Formula & Theory & Δ$_{r}$H(298 K) [kJ mol⁻¹] & Entropy change on reaction at a temperature of 298 K and a pressure of 1 bar [J/(mol K)] \\
\hline
gas-phase reaction CH2CNH → CH2CN + H & PBE0-D3(BJ) & 294.2 & 113 \\